DFT results

Task: estimate the r2SCAN result for the (100) facet of As3 Se1 Y4 in Pm-3m.
Answer: surface energy per unit area 0.71 J/m^2

Q: What does r2SCAN give for the (100) facet of O5 Pd2 Tl2 in P42/mmc?
A: The surface energy per unit area is 0.65 J/m^2.

Task: estimate the PBEsol result for the (201) facet of Ca5 Rh1 Sm2 in C2/m.
Answer: surface energy per unit area 0.54 J/m^2

Q: What does PBEsol give for the (001) facet of As1 Mg1 Pd1 in I4/mmm?
A: The surface energy per unit area is 0.75 J/m^2.

Q: What does PBEsol give for the (321) facet of In1 Nb6 Sb1 in Pm-3?
A: The surface energy per unit area is 2.25 J/m^2.

Task: estimate the r2SCAN result for the (111) surface of BaW6Br3Cl11 in P21.
Answer: surface energy per unit area 0.16 J/m^2

Task: estimate the r2SCAN result for the (103) facet of Al3 Pt6 Sc2 Ti1 in I4/mmm.
Answer: surface energy per unit area 1.49 J/m^2

Q: What does r2SCAN+U give for the (110) facet of Bi1 Na2 Ni2 O12 V3 in I41/acd?
A: The surface energy per unit area is 0.93 J/m^2.

Q: What does r2SCAN give for the (10-10) facet of Hf1 Mo1 Nb4 in P-3m1?
A: The surface energy per unit area is 2.40 J/m^2.

Q: What does r2SCAN+rVV10 give for the (11-22) facet of Ag1 K1 Te1 in P63/mmc?
A: The surface energy per unit area is 0.51 J/m^2.

Q: What does r2SCAN+rVV10 give for the (0001) facet of Ba6 Hf1 S6 Te4 in P-3?
A: The surface energy per unit area is 0.43 J/m^2.

Q: What does r2SCAN give for the (100) facet of copper germanium selenide (Cu2GeSe3) in Pnma?
A: The surface energy per unit area is 0.25 J/m^2.

Task: estimate the r2SCAN result for the (012) facet of Ni1 Os1 Ta1 in Pnma (no spin).
Answer: surface energy per unit area 2.92 J/m^2

Q: What does r2SCAN+rVV10 give for the (10-11) facet of Hg1 Pd2 in P-3m1?
A: The surface energy per unit area is 1.28 J/m^2.

Task: estimate the r2SCAN result for the (10-14) facet of Lu1 P2 Ta1 in P63/mmc.
Answer: surface energy per unit area 1.72 J/m^2

Q: What does r2SCAN+rVV10 give for the (010) surface of Ag2HgTiS4 in Pmn21?
A: The surface energy per unit area is 0.32 J/m^2.

Q: What does r2SCAN+rVV10 give for the (010) surface of AgAl(AsO4)F in Pnna?
A: The surface energy per unit area is 1.04 J/m^2.

Task: estimate the r2SCAN result for the (201) facet of tricopper silicide (Cu3Si) in Pmmn.
Answer: surface energy per unit area 1.25 J/m^2

Q: What does r2SCAN give for the (010) facet of B2 Cs2 O12 Rb1 Ta3 in Amm2?
A: The surface energy per unit area is 0.89 J/m^2.

Q: What does r2SCAN+rVV10 give for the (100) facet of Ag2 Ge1 Hg1 S4 in I-4?
A: The surface energy per unit area is 0.50 J/m^2.

Task: estimate the r2SCAN result for the (103) facet of Ga1 Li1 N4 Sn2 in I-42m.
Answer: surface energy per unit area 1.88 J/m^2

Task: estimate the r2SCAN result for the (21-30) surface of PaB12 in P63/mmc.
Answer: surface energy per unit area 2.46 J/m^2

Q: What does r2SCAN+rVV10 give for the (01-1) facet of ordered ReSe0.5S1.5 in P-1?
A: The surface energy per unit area is 0.72 J/m^2.

Task: estimate the r2SCAN result for the (11-20) facet of Al3 Hf2 Sc4 Tc3 in P-3m1.
Answer: surface energy per unit area 1.88 J/m^2

Q: What does r2SCAN+rVV10 give for the (102) facet of Ag1 Pb3 in P4/mmm?
A: The surface energy per unit area is 0.56 J/m^2.

Task: estimate the r2SCAN result for the (11-20) facet of Pd1 Zn5 in P-62m.
Answer: surface energy per unit area 0.95 J/m^2

Task: estimate the r2SCAN result for the (10-1) facet of Ba2 Cd1 Rh1 in P21/m.
Answer: surface energy per unit area 0.24 J/m^2

Task: estimate the r2SCAN result for the (11-1) facet of Br3 F13 Sr2 in P-1 (remark: perhaps lowered by a distortion).
Answer: surface energy per unit area 0.15 J/m^2

Task: estimate the r2SCAN+rVV10 result for the (310) facet of Pb1 Po2 Sn2 Te1 in I4/mmm.
Answer: surface energy per unit area 0.37 J/m^2

Q: What does r2SCAN+U give for the (11-20) facet of Bi1 Fe1 Hf1 O6 Pb1 in R3?
A: The surface energy per unit area is 0.90 J/m^2.

Q: What does r2SCAN give for the (102) facet of Ba2 Ga1 H2 Li1 P2 S1 Sr1 in Pmm2 (remark: may be polar)?
A: The surface energy per unit area is 0.64 J/m^2.

Task: estimate the r2SCAN result for the (210) facet of Nb2 Ni1 in P42/mnm.
Answer: surface energy per unit area 2.67 J/m^2